DFT results

ωB97X-D3(BJ) predicts that gaseous RhOI⁻ (quartet, anion of: iodooxorhodium) has a harmonic vibrational frequency of mode 1 of 4 (ascending order) of 92 cm⁻¹, a harmonic vibrational frequency of mode 2 of 4 (ascending order) of 94 cm⁻¹, a harmonic vibrational frequency of mode 3 of 4 (ascending order) of 177 cm⁻¹ and a harmonic vibrational frequency of mode 4 of 4 (ascending order) of 852 cm⁻¹.